First-principles data

r2SCAN run on N dangling bond (backed by two Si) with Se in place of the N near the interface of Si₃N₄ on the polar faces of Al₀.₂₅Ga₀.₇₅N, N-face (0001̄) Al₀.₂₅Ga₀.₇₅N/a-Si₃N₄ interface 2, 1.8 Å into the Si₃N₄ (remark: one site in one model; not checked against measurements) finished: passivation reaction energy (negative if exothermic) exchanging atoms with trigonal Se and N2 molecules (Fermi level at mid-gap of Al0.25Ga0.75N) = -0.93 eV